Formula; Space group; Theory; Remark; Energy of formation [eV/atom]
Hf5CoZn4; P4/mmm; SevenNet-l3i5 (machine-learned potential); doubtful: it relaxed to a cell whose proportions differ from the given one's by over 8%; -0.26